Simulation summary

Crystal & System & Theory & Remark & Result \\
\hline
gas-phase abstraction Al(CH$_3$CH(CH$_3$)O)(CH$_3$)$_2$ + H → Al(CH$_3$C(CH$_3$)O)(CH$_3$)$_2$ + H$_2$ & - & PW6B95-D3(BJ)//ωB97X-D3(BJ) & - & reaction enthalpy at 298 K -55.2 kJ/mol \\
vapor-phase ligand metathesis of NbHF$_4$ with BH$_3$ giving NbH$_2$F$_3$ and BH$_2$F & - & ωB97M-V//ωB97X-D3(BJ) & not checked against measurements & reaction enthalpy at 298 K 23.0 kJ/mol; Gibbs energy of reaction at 100 °C and 1 bar 17.7 kJ/mol; Gibbs energy of reaction at 200 °C and 1 bar 16.5 kJ/mol; Gibbs energy of reaction at 300 °C and 1 bar 15.4 kJ/mol; Gibbs energy of reaction at 400 °C and 1 bar 14.3 kJ/mol \\
gas-phase ligand exchange MoHCp(CO)3 + Al(CH3)3 → MoH(CH3)(CO)3 + Al(CH3)2Cp & - & ωB97M-V//ωB97X-D3(BJ) & not checked against measurements & reaction enthalpy at 298 K 256.5 kJ/mol; Gibbs energy of reaction at 100 °C and 1 bar 245.8 kJ/mol; Gibbs energy of reaction at 200 °C and 1 bar 242.4 kJ/mol; Gibbs energy of reaction at 300 °C and 1 bar 238.9 kJ/mol; Gibbs energy of reaction at 400 °C and 1 bar 235.3 kJ/mol \\
ligand-exchange reaction Mo(C3H5)(C5H5)(CO)2 + Al(CH$_3$)$_2$Cl → MoCl(C5H5)(CO)2 + Al(CH$_2$CHCH$_2$)(CH$_3$)$_2$ in the gas phase & - & r2SCAN-D4//ωB97X-D3(BJ) & not checked against measurements & reaction enthalpy at 298 K 171.3 kJ/mol \\
the gas-phase ligand exchange SiH2I2 + BBr3 → SiHBrI2 + BHBr2 & - & CCSD(T)//ωB97X-D3(BJ) & not checked against measurements & reaction enthalpy at 298 K -21.1 kJ/mol \\
gas-phase oxidative addition Ru(cod)(CO)$_2$ + CH$_3$OH -> RuH(CH$_3$O)(cod)(CO)$_2$ (cod = 1,5-cyclooctadiene) & cod: 1,5-cyclooctadiene & ωB97M-V//ωB97X-D3(BJ) & this method missed its lab check on transition metals' reaction enthalpies & reaction enthalpy at 298 K -45.5 kJ/mol; Gibbs energy of reaction at 100 °C and 1 bar 21.0 kJ/mol; Gibbs energy of reaction at 200 °C and 1 bar 38.8 kJ/mol; Gibbs energy of reaction at 300 °C and 1 bar 56.5 kJ/mol; Gibbs energy of reaction at 400 °C and 1 bar 74.0 kJ/mol \\
the gas-phase silylation VCl4 + Si2Cl6 → V(SiCl3)Cl3 + SiCl4 & - & r2SCAN-D4//ωB97X-D3(BJ) & not checked against measurements & reaction enthalpy at 298 K 31.7 kJ/mol \\
gas-phase protolysis Ru(Me-amd)2(CO)2 + (CH3)2NNH2 → Ru(CH3N(CH3)NH)(Me-amd)(CO)2 + HMe-amd & HMe-amd: N,N'-dimethylacetamidine, Me-amd: N,N'-dimethylacetamidinate & PBE0-D3(BJ)//ωB97X-D3(BJ) & the same calculation in ωB97M-V missed its lab check on transition metals' reaction enthalpies & reaction enthalpy at 298 K 50.4 kJ/mol \\
Ni(CO)$_3$ + HF → NiHF(CO)$_3$ (gas phase, oxidative addition) & - & PBE0-D3(BJ)//ωB97X-D3(BJ) & the same calculation in ωB97M-V missed its lab check on transition metals' reaction enthalpies; the path may end in a higher isomer of the product & reaction enthalpy at 298 K 105.1 kJ/mol \\
gas-phase oxidative addition of H$_2$O to Ir(Me-amd)(CO)$_2$ to give IrH(Me-amd)(OH)(CO)$_2$ & Me-amd: N,N'-dimethylacetamidinate & PW6B95-D3(BJ)//ωB97X-D3(BJ) & the same calculation in ωB97M-V missed its lab check on transition metals' reaction enthalpies & reaction enthalpy at 298 K 33.3 kJ/mol \\
the gas-phase protolysis RuCl3F + HF → RuCl2F2 + HCl & - & r2SCAN-D4//ωB97X-D3(BJ) & the same calculation in ωB97M-V missed its lab check on transition metals' reaction enthalpies; a ground state's spin is unsure & reaction enthalpy at 298 K 6.1 kJ/mol \\
vapor-phase ligand metathesis of GaH(C$_2$H$_5$)$_2$ with SiH$_4$ giving GaH$_2$(C$_2$H$_5$) and SiH$_3$CH$_2$CH$_3$ & - & r2SCAN-D4//ωB97X-D3(BJ) & not checked against measurements & reaction enthalpy at 298 K -11.6 kJ/mol \\
gas-phase oxidative addition Ir(acac)(cod) + N2H4 → Ir(acac)(NH2)2(cod) & acac: acetylacetonate, cod: 1,5-cyclooctadiene & PBE0-D3(BJ)//ωB97X-D3(BJ) & the same calculation in ωB97M-V missed its lab check on transition metals' reaction enthalpies & reaction enthalpy at 298 K -21.7 kJ/mol \\
gas-phase reaction TiCl$_4$ + CH$_3$CH$_2$OH → Ti(CH$_3$CH$_2$O)Cl$_3$ + HCl & - & PBE0-D3(BJ)//ωB97X-D3(BJ) & the same calculation in ωB97M-V missed its lab check on transition metals' reaction enthalpies & reaction enthalpy at 298 K -20.2 kJ/mol \\
the gas-phase ligand exchange WH3Cl2 + AlH3 → WH4Cl + AlH2Cl & - & ωB97M-V//ωB97X-D3(BJ) & not checked against measurements; strong spin-orbit coupling is left out & reaction enthalpy at 298 K -13.7 kJ/mol; Gibbs energy of reaction at 100 °C and 1 bar -20.6 kJ/mol; Gibbs energy of reaction at 200 °C and 1 bar -22.7 kJ/mol; Gibbs energy of reaction at 300 °C and 1 bar -24.8 kJ/mol; Gibbs energy of reaction at 400 °C and 1 bar -27.0 kJ/mol \\
gas-phase reaction MoCl$_2$I$_2$ + HI → MoClI$_3$ + HCl & - & PW6B95-D3(BJ)//ωB97X-D3(BJ) & the same calculation in ωB97M-V missed its lab check on transition metals' reaction enthalpies & reaction enthalpy at 298 K -11.3 kJ/mol \\
Ni(tmeda)Cl$_2$ + F → Ni(CH$_3$N(CH$_3$)CH$_2$CHN(CH$_3$)CH$_3$)Cl$_2$ + HF in the gas phase & tmeda: tetramethylethylenediamine & PBE0-D3(BJ)//ωB97X-D3(BJ) & the same calculation in ωB97M-V missed its lab check on transition metals' reaction enthalpies; spin-contaminated & reaction enthalpy at 298 K -200.2 kJ/mol \\
gas-phase protolysis WH2Cp2 + CH3SH → WH(CH3S)Cp2 + H2 & - & PW6B95-D3(BJ)//ωB97X-D3(BJ) & the same calculation in ωB97M-V missed its lab check on transition metals' reaction enthalpies & reaction enthalpy at 298 K -34.3 kJ/mol \\
vapor-phase ligand metathesis of CoCl$_2$ with Al(C$_2$H$_5$)$_3$ giving Co(C$_2$H$_5$)Cl and Al(C$_2$H$_5$)$_2$Cl & - & ωB97M-V//ωB97X-D3(BJ) & not checked against measurements & reaction enthalpy at 298 K -6.2 kJ/mol; Gibbs energy of reaction at 100 °C and 1 bar -15.9 kJ/mol; Gibbs energy of reaction at 200 °C and 1 bar -19.0 kJ/mol; Gibbs energy of reaction at 300 °C and 1 bar -22.0 kJ/mol; Gibbs energy of reaction at 400 °C and 1 bar -25.1 kJ/mol \\
vapor-phase ligand metathesis of SiHCl$_3$ with SnCl$_4$ giving SiCl$_4$ and SnHCl$_3$ & - & CCSD(T)//ωB97X-D3(BJ) & not checked against measurements & reaction enthalpy at 298 K -13.8 kJ/mol \\
the gas-phase addition RuOF4 + NH3 → Ru(NH2)(OH)F4 & - & ωB97M-V//ωB97X-D3(BJ) & not checked against measurements; spin-contaminated & reaction enthalpy at 298 K -27.3 kJ/mol; Gibbs energy of reaction at 100 °C and 1 bar 12.1 kJ/mol; Gibbs energy of reaction at 200 °C and 1 bar 22.6 kJ/mol; Gibbs energy of reaction at 300 °C and 1 bar 32.6 kJ/mol; Gibbs energy of reaction at 400 °C and 1 bar 42.4 kJ/mol \\
gas-phase reaction CoCl$_2$ + (CH$_3$)$_3$CNH$_2$ → Co((CH$_3$)$_3$CNH)Cl + HCl & - & PW6B95-D3(BJ)//ωB97X-D3(BJ) & the same calculation in ωB97M-V missed its lab check on transition metals' reaction enthalpies & reaction enthalpy at 298 K 76.6 kJ/mol \\
formation of Ta(N(CH$_3$)$_2$)I4 and Al(N(CH$_3$)$_2$)2I from TaI$_5$ and Al(N(CH$_3$)$_2$)3 via gas-phase ligand exchange & - & ωB97M-V//ωB97X-D3(BJ) & not checked against measurements & reaction enthalpy at 298 K -90.0 kJ/mol; Gibbs energy of reaction at 100 °C and 1 bar -101.6 kJ/mol; Gibbs energy of reaction at 200 °C and 1 bar -104.6 kJ/mol; Gibbs energy of reaction at 300 °C and 1 bar -107.6 kJ/mol; Gibbs energy of reaction at 400 °C and 1 bar -110.6 kJ/mol \\
the gas-phase silylation InF3 + Si2Cl6 → In(SiCl3)F2 + SiCl3F & - & r2SCAN-D4//ωB97X-D3(BJ) & not checked against measurements & reaction enthalpy at 298 K -145.1 kJ/mol \\